Q: What does DFT (r2SCAN) give for the (10-13) surface plane of HfCuGa (P63/mmc, #194)?
A: The surface formation energy is 1.8 J/m2.